First-principles data

1. H/Si(100)-(2×1) at 1 ML coverage (one H on each dimerized Si), band of the bend of CH bonded to two C (the 6th highest in wavenumber of 7 such; one mode per cell) at the reacting site after the step Si-H* + CoCp2 → Si-C5H5* + CoH(C5H5), 1.2 nm² cell: rev-vdW-DF2 (remark: not checked against measurements; the product may have lower forms) infrared intensity (per cell, field normal to the surface) 41 km/mol
2. B at a subsurface interstitial site of Si-terminated tetragonal WSi2(112), 1.2 B atoms/nm², most stable site 2.15 to 4.3 Å deep: rev-vdW-DF2 vibrational frequency of B in the fixed host (lowest of three modes) 449 cm⁻¹, vibrational frequency of B in the fixed host (middle of three modes) 540 cm⁻¹, vibrational frequency of B in the fixed host (highest of three modes) 691 cm⁻¹
3. non-crystalline In-Zn oxide of metal composition In:Zn = 1:2, In atom (bonded to 5 O; 3.84 Å from the defect) at two interstitial H from a split H2 (charge 0; as one H on metal and a hydroxyl; the metals nearest to either H are Zn at 1.6 Å, Zn at 2.4 Å, Zn at 2.4 Å, Zn at 2.5 Å and In at 2.6 Å): DFT-r2SCAN (remark: such values missed their lab check, which had only other elements; a learned potential made the glass) quadrupole coupling C_Q of ¹¹⁵In 228 MHz, field-gradient asymmetry η 0.50
4. Co35Ta65 in the amorphous state, melt-quenched, begun with parallel moments: DFT-PBEsol (remark: a learned potential made the glass) density of states at the Fermi level 0.96 states/(eV atom)
5. Cu (Fm-3m), cleavage through a sheet of S on Cu sites in the (111) plane, 18.09 S per nm² or 1 per primitive cell of the plane, neutral cell, cut between atomic planes 2.06 Å apart: DFT-r2SCAN (remark: not checked against measurements) change in the rigid work of separation per S atom (from the pure crystal's) -0.67 eV, peak traction (in rigid separation) 9.64 GPa, relative change in the peak traction (from the pure crystal's) -56.6 %
6. β-Si3N4(0001) with a mixed termination of 6.0 NH2 nm⁻² and 6.0 NH nm⁻², etch step (*N)2(*NH)Si(OCH3) + HF(g) + H2O(g) → (*N)2(*NH)SiF + CH3OH(g) + H2O(g) (HF replacing OCH3, with H2O as the proton's relay), 1.50 nm² cell: transition-state theory on HSE06-D3(BJ)//r2SCAN+rVV10 with a ωB97M-V cluster correction (remark: r2SCAN+rVV10 missed its lab check on barriers; a lower path may exist; a proton is already shared or passed in the adsorbed state) log10 of the rate constant of crossing the barrier in s⁻¹ (from the adsorbed state, 25 °C) -19.8, log10 of the rate constant of crossing the barrier in s⁻¹ (from the adsorbed state, 250 °C) -6.7, log10 of the rate constant of crossing the barrier in s⁻¹ (from the adsorbed state, 600 °C) 0.2
7. N on O's site near the interface of Al2O3 on Al0.25Ga0.75N(0001), 1.7 Å into the amorphous Al2O3 from interface 2, the N face, (000-1), of Al0.25Ga0.75N against Al2O3, at a site bonded to 3 Al: DFT-HSE06 (remark: one site in one model; a metastable level; this method missed its lab check; includes rebonding) mass-weighted displacement ΔQ between the charge states (+1/0) 8.4 amu^½ Å
8. zinc-blende SiGe (F-43m), Ni on Si's site, an ordered alloy, in its lowest form at each charge: DFT-HSE06 (remark: the same atoms are lower as another defect; the spin is unsure; not checked against measurements) transition level above the valence band top at a hydrostatic volume change of -1.5% (0/-1) 0.377 eV, transition level above the valence band top at a hydrostatic volume change of +1.5% (0/-1) 0.377 eV, transition level above the valence band top at -2% biaxial strain in the (001) plane in the most favourable orientation (0/-1) 0.230 eV, transition level above the valence band top at +2% biaxial strain in the (001) plane in the most favourable orientation (0/-1) 0.127 eV, transition level above the valence band top at +1% strain under uniaxial stress along [110] in the most favourable orientation (0/-1) 0.285 eV